First-principles data

At the r²SCAN+rVV10 level, K2NpPbSe4 (P2/m) shows a volume of 30.3 Å³/atom.
At the r²SCAN+rVV10 level, RhSiTe3 (R-3) shows a volume of 26.5 Å³/atom.
At the r2SCAN level, Cu2Ga2ScY (P-3m1) shows a volume of 17.8 Å³/atom.
At the r2SCAN level, Cu8HfMg3 (P3m1) shows a volume of 14.1 Å³/atom.
At the r²SCAN+rVV10 level, Ba2FeSe3 (Pnma) shows a volume of 29.4 Å³/atom.
According to r²SCAN+rVV10, C6H4AgN3O3 (P2_1/c) has a volume of 11.0 Å³/atom.
At the r2SCAN level, As2Ca6NO (P4/mmm) shows a volume of 20.8 Å³/atom.
At the r2SCAN level, Co2Sn8Sr (Cccm) shows a volume of 24.2 Å³/atom.
At the r2SCAN level, V6WMn2 (C2/m) shows a volume of 12.8 Å³/atom.
According to r²SCAN+rVV10, C19H15NO4 (P-1) has a volume of 9.0 Å³/atom.
At the r2SCAN level, Fe2GaPt8 (C2/m) shows a volume of 14.8 Å³/atom.
According to r2SCAN, Hf4Ni3As8 (P-4m2) has a volume of 16.7 Å³/atom.
According to r2SCAN, BiCrNa2Se4 (P2/m) has a volume of 24.1 Å³/atom.
According to r2SCAN, Ge3LaMn (Cmmm) has a volume of 21.1 Å³/atom.
At the r2SCAN level, IrMn2Ni9 (P4/mmm) shows a volume of 11.4 Å³/atom.
At the r2SCAN level, Ca3AgGa3Sn2 (P-62m) shows a volume of 23.4 Å³/atom.